DFT results

When Ag4LaMg8 (I4/mmm) is calculated with r²SCAN+rVV10, the density of states within about 0.4 eV of the Fermi level is 0.493 states/eV per atom.
When Co2TiP2 (I4/mmm) is calculated with optPBE-vdW, the density of states within about 0.4 eV of the Fermi level is 0.705 states/eV per atom, the spin polarisation near the Fermi level is 5.20 % and the largest spin moment on one atom is 0.438 μB.
We ran HSE on Hf replacing Zr (HfZr) in PdZrAs (P31m) (substituted fraction x = 1/9) and found that its density of states within about 0.4 eV of the Fermi level is 0.492 states/eV per atom.
We ran r²SCAN+SOC on MoZr5Hf2C4N4 (Cm) (large pair separation) and found that its density of states within about 0.4 eV of the Fermi level is 0.270 states/eV per atom.
We ran HSE on Ge6C (R3m) and found that its density of states within about 0.4 eV of the Fermi level is 0.056 states/eV per atom.
We ran r²SCAN+D3(BJ)+SOC on CuZr2Ge4 (Cmcm) and found that its density of states within about 0.4 eV of the Fermi level is 0.276 states/eV per atom.
We ran r²SCAN+SOC on a neutral N interstitial in cubic Laves phase LaAl2 (Fd-3m) (24-atom cell) and found that its density of states within about 0.4 eV of the Fermi level is 0.516 states/eV per atom.
When a neutral Sn vacancy defect (VSn) (12-fold site) in Sn5RhLa (P4/mmm) (supercell of 28 atoms) is calculated with r²SCAN, the density of states within about 0.4 eV of the Fermi level is 0.448 states/eV per atom.
When NiCo8Zr3 (Cm) is calculated with r²SCAN, the density of states within about 0.4 eV of the Fermi level is 1.010 states/eV per atom, the spin polarisation near the Fermi level is -48.24 % and the largest spin moment on one atom is 1.762 μB.
We ran GGA-PBEsol on Li3Y2La (P4/mmm) and found that its density of states within about 0.4 eV of the Fermi level is 1.295 states/eV per atom.
When Pb replacing Bi (PbBi) in BiZnPd6 (P4/mmm) (substituted fraction x = 1/4) is calculated with r²SCAN+SOC, the density of states within about 0.4 eV of the Fermi level is 0.692 states/eV per atom.
We ran LDA on Ni4MoTiSi9 (Cm) and found that its density of states within about 0.4 eV of the Fermi level is 0.422 states/eV per atom.